Simulation summary

crystal & symmetry & system & theory & result \\
\hline
Al$_{3}$GaSc$_{12}$ & P4/mmm & neutral vacant Sc site (Va$_{Sc}$) (site 3 of 5), supercell of 32 atoms & r2SCAN & density of states within about 0.4 eV of the Fermi level 1.238 states/eV per atom \\
Ta2MoPt5 & Cmmm & - & r2SCAN+rVV10+SOC & density of states within about 0.4 eV of the Fermi level 0.558 states/eV per atom \\
Ga$_{3}$Zn$_{4}$Ca$_{2}$Si & P$\bar{4}$m2 & - & PBEsol & density of states within about 0.4 eV of the Fermi level 0.303 states/eV per atom \\
WLuO$_{4}$ & P2/c & - & HSE06 & density of states within about 0.4 eV of the Fermi level 0.227 states/eV per atom \\
Nb$_{2}$Zr$_{3}$CN$_{4}$ & Cm & neutral vacant Zr site (Va$_{Zr}$) (site 2 of 3), supercell of 30 atoms & HISS & density of states within about 0.4 eV of the Fermi level 0.215 states/eV per atom \\
Pd$_{2}$YSi$_{2}$ & I4/mmm & substitutional Pt on the Pd site (Pt$_{Pd}$), Pt doping level: 10% & HSE06 & density of states within about 0.4 eV of the Fermi level 0.364 states/eV per atom \\
Y5Si3 & P63/mcm & Pd substituting for Si, 1 in 12 & HSE06 & density of states within about 0.4 eV of the Fermi level 0.495 states/eV per atom \\
AuNi$_{3}$Sb$_{8}$ & R$\bar{3}$ & - & AM05 & density of states within about 0.4 eV of the Fermi level 0.422 states/eV per atom \\
Al$_{2}$AuMg$_{8}$ & Immm & neutral interstitial H (H$_{i}$), supercell of 44 atoms & PBEsol & density of states within about 0.4 eV of the Fermi level 0.349 states/eV per atom \\
Al$_{4}$Cu$_{2}$NiRh & C2 & substitutional Pt on the Ni site (Pt$_{Ni}$), substituted fraction x = 1/4 & HSE06 & density of states within about 0.4 eV of the Fermi level 0.248 states/eV per atom \\
B2 InRh & - & substitutional Cr on the Rh site (Cr$_{Rh}$), substituted fraction x = 1/16 & LDA & density of states within about 0.4 eV of the Fermi level 0.534 states/eV per atom; spin polarisation near the Fermi level -1.36 %; net spin moment of the cell 2.467 μB; largest spin moment on one atom 3.004 μB \\
LaTiPO & P4/nmm & Y substituting for La, 1 in 8 & WC & density of states within about 0.4 eV of the Fermi level 0.501 states/eV per atom \\